Within r2SCAN, ScPt3Al (space group Cmmm) is found to have an average volume per atom of 15.5 Å³ per atom.

MoO (space group P-1) was studied in r2SCAN, where its volumetric mass density equals 7.90 g/cm³, its energy relative to competing phases equals 75 meV per atom and its E_coh equals 5.74 eV per atom.

In2N (space group R3m) (without spin polarization) was studied in r2SCAN, where its volumetric mass density equals 6.90 g/cm³, its E_coh equals 3.20 eV per atom and its density of states at the Fermi level equals 0.218 per eV per atom.

Ga2NbO5 (space group P-1) was studied in r2SCAN, where its heat of formation equals -2.33 eV per atom.

Within r2SCAN, Ca2PdZrO6 (space group P4/mmm) is found to have an average volume per atom of 12.0 Å³ per atom.

NiAs-type MgTe was studied in r²SCAN+rVV10, where its volumetric mass density equals 4.85 g/cm³ and its E_coh equals 3.17 eV per atom. In experiments on MgTe (phase not stated), the cohesive energy is 2.86 eV per atom (heats of formation). In experiments on MgTe (wurtzite, P63mc), the density is 3.85 g/cm³.

CrTiF8 (space group C2/c) was studied in r²SCAN+U+rVV10, where its average volume per atom equals 12.2 Å³ per atom.

KLiO2 (space group P6_3/mmc) was studied in r2SCAN, where its total magnetic moment per atom equals 0.00 Bohr magnetons per atom.

Within HSE06, KCuMoS4 (space group I-4) is found to have a computed Eg (direct) of 2.44 eV.

Within r2SCAN, TaO2 (space group Fm-3m) is found to have a heat of formation of -2.60 eV per atom.

Within r2SCAN, Mg5Ni3O8 (space group I4/mmm) is found to have a heat of formation of -2.31 eV per atom.

Within r²SCAN+rVV10, NbVS3 (space group P312) is found to have a heat of formation of -1.36 eV per atom.

Within r2SCAN, Hf6Zr2C (space group Pmn2_1) (without spin polarization) is found to have a volumetric mass density of 11.23 g/cm³, an E_coh of 6.56 eV per atom and a density of states at the Fermi level of 0.622 per eV per atom.

Within r²SCAN+rVV10, the (001) face of AgBiS (space group Pnma) is found to have a surface energy per unit area of 0.27 J/m2.

Cs3Sb2Br9 (space group P-3m1) was studied in r²SCAN+rVV10, where its shear modulus equals 9 GPa and its Young modulus equals 22 GPa.

Within r2SCAN, ZrGe2N4 (space group P4_122) is found to have an average volume per atom of 11.2 Å³ per atom.